Calculated properties

| formula | space group | experiment | theory | shear modulus [GPa] | Young's modulus [GPa] |
|---|---|---|---|---|---|
| HgBe3Te4 | I-42m | - | r2SCAN meta-GGA | 31 | 79 |
| Cu2MgGeSe4 | Pmn21 | - | r2SCAN+rVV10 | 24 | 64 |
| Li2Mg3W5N10 | R3m | - | r2SCAN meta-GGA | 130 | 328 |
| K<sub>3</sub>HI<sub>2</sub> | Pnma, orthorhombic | - | r2SCAN+rVV10 | 7 | 17 |
| Ca<sub>9</sub>YCu<sub>8</sub>O<sub>16</sub>Cl<sub>4</sub> | Cmmm, orthorhombic | - | r2SCAN+rVV10 | 59 | 148 |
| Sc<sub>2</sub>N (scandium nitride) | R-3m, rhombohedral | - | r2SCAN meta-GGA | 56 | 143 |
| PbCd<sub>2</sub>Zn<sub>4</sub>In<sub>8</sub>Se<sub>20</sub> | P1, triclinic | - | r2SCAN+rVV10 | 18 | 47 |
| cubic AgIn<sub>5</sub>S<sub>8</sub> | - | - | r2SCAN meta-GGA | 22 | 61 |
| AcGe<sub>3</sub> (actinium germanide) | R-3m, rhombohedral | - | r2SCAN meta-GGA | 31 | 79 |
| CuZnTaTe<sub>4</sub> (copper zinc tantalum telluride) | I222, orthorhombic | - | r2SCAN+rVV10 | 15 | 38 |
| Ca<sub>2</sub>MgScAlSiS<sub>8</sub> | P2<sub>1</sub>/m, monoclinic | - | r2SCAN meta-GGA | 24 | 63 |
| BiZnInOF<sub>6</sub> | P2<sub>1</sub>/c, monoclinic | - | r2SCAN+rVV10 | 35 | 94 |
| Hg<sub>3</sub>BeTe<sub>4</sub> (mercury beryllium telluride) | P-43m, cubic | - | r2SCAN+rVV10 | 17 | 46 |
| Al<sub>2</sub>TiO<sub>5</sub> (aluminum titanium oxide) | C2/m, monoclinic | Al2TiO5 (Cmcm): Young's modulus = 18 GPa (300 to 1260 K, mean over range, likely microcracked ceramic) | r2SCAN meta-GGA | 76 | 194 |
| Sr<sub>4</sub>GeTe<sub>2</sub> | Cc, monoclinic | - | r2SCAN+rVV10 | 22 | 53 |
| Sc<sub>6</sub>Nb<sub>3</sub>C<sub>8</sub> (scandium niobium carbide) | P-31m, trigonal | - | r2SCAN meta-GGA | 136 | 328 |
| NdRuSi2 | P21/m | - | r2SCAN meta-GGA | 67 | 172 |
| GaHfOSe<sub>2</sub> | R3m, rhombohedral | - | r2SCAN meta-GGA | 19 | 46 |
| Ti<sub>9</sub>SbS<sub>16</sub> | P-3m1, trigonal | - | r2SCAN meta-GGA | 35 | 88 |
| CdZnSeS | Pca2<sub>1</sub>, orthorhombic | - | r2SCAN meta-GGA | 23 | 60 |
| ReTcC (rhenium technetium carbide) | P6<sub>3</sub>mc, hexagonal | - | r2SCAN meta-GGA | 253 | 626 |
| SnGe<sub>2</sub>As<sub>4</sub> | I-4, tetragonal | - | r2SCAN+rVV10 | 30 | 75 |
| ZrGe | Cmcm | - | r2SCAN meta-GGA | 72 | 182 |
| Fe-Pd compound FePd<sub>2</sub> | I4/mmm, tetragonal | - | r2SCAN meta-GGA | 62 | 168 |
| KBaScPoO<sub>6</sub> | F-43m, cubic | - | r2SCAN meta-GGA | 88 | 216 |
| W2TeSe3 | P63/mmc | - | r2SCAN meta-GGA | 25 | 60 |
| Ta<sub>2</sub>Nb<sub>3</sub>C<sub>4</sub> (tantalum niobium carbide) | C2/m, monoclinic | - | r2SCAN meta-GGA | 169 | 417 |
| SrCa<sub>8</sub>Cu<sub>7</sub>F<sub>32</sub> (strontium calcium copper fluoride) | Pmmm, orthorhombic | - | r2SCAN+U | 36 | 95 |
| TaPd3 | P63/mmc | - | DFT-LDA | 103 | 273 |
| Au<sub>3</sub>InO<sub>6</sub> (gold indium oxide) | C2/m, monoclinic | - | r2SCAN meta-GGA | 34 | 89 |
| CuMg11Ni12O24 | Cm | - | r2SCAN+U | 111 | 278 |
| Na2O2 | Cmce | - | r2SCAN meta-GGA | 29 | 74 |